Simulation summary

* Hg in P63/mmc, (0001) surface, 13.3 Å film: HSE06 (remark: doubtful: it includes the strain energy of another functional's geometry) surface energy γ 0.16 J/m^2
* Pd8SbSe2(110) in C2/m, 7.7 Å thick layer: r2SCAN+SOC (remark: doubtful: it includes the strain energy of another functional's geometry) surface energy γ 0.99 J/m^2
* Y2CuGa(110) in P4/mmm, 12.1 Å thick layer: HSE06 (remark: doubtful: it includes the strain energy of another functional's geometry) surface energy γ 1.12 J/m^2
* Cr3C(001) in Pnma, 8.9 Å thick layer: HSE06 (remark: doubtful: it includes the strain energy of another functional's geometry) surface energy γ 2.99 J/m^2
* Ca2CdAs2(110) in Cmc21, 12.4 Å thick layer: HSE06 surface energy γ 0.95 J/m^2
* SrCa2Pd2(100) in P4/mbm, 11.8 Å thick layer: r²SCAN surface energy γ 0.68 J/m^2
* Hf6Sn2Ge(10-10) in P-62m, 19.6 Å thick layer: PET-OMAD-S (machine-learned potential) surface energy γ 1.71 J/m^2
* ordered AlAs0.25Sb0.75(11-20) in P3m1, 6.4 Å thick layer: MACE-MPA-0 (machine-learned potential) surface energy γ 0.42 J/m^2
* YIr4Ga6(001) in I-42m, 4.6 Å thick layer: r²SCAN surface energy γ 1.73 J/m^2
* ScTi4Ir5(110) in P4/mmm, 8.3 Å thick layer: PET-OMAD-S (machine-learned potential) surface energy γ 2.21 J/m^2
* NaRhS2 in P-3m1, (11-20) surface, 5.4 Å film: LDA (remark: doubtful: it includes the strain energy of another functional's geometry) surface energy γ 1.17 J/m^2
* Mg2Cd3Se3Te2 in R3m, (11-20) surface, 8.8 Å film: r²SCAN surface energy γ 0.33 J/m^2
* Pt2Ni3(101) in I4/mmm, 10.6 Å thick layer: CHGNet 0.3.0 (machine-learned potential) surface energy γ 1.59 J/m^2
* ZrNH(110) in F-43m, 7.0 Å thick layer: PBEsol surface energy γ 1.40 J/m^2
* TiTaCo2 in P4/mmm, (110) surface, 6.0 Å film: r²SCAN surface energy γ 2.44 J/m^2
* NbW4Mo(010) in Amm2, 4.7 Å thick layer: HSE06 (remark: doubtful: it includes the strain energy of another functional's geometry) surface energy γ 3.89 J/m^2